Simulation summary

* Ru (P63/mmc), free-standing (0001) nanofilm (thickness 2.35 nm), number of atomic layers N = 11: r2SCAN meta-GGA (remark: not checked against measurements) energy per atom relative to the bulk crystal at 0 K 0.204 eV/atom, (E − E_bulk)/A at 0 K (A the nominal surface area) 2.83 J m⁻²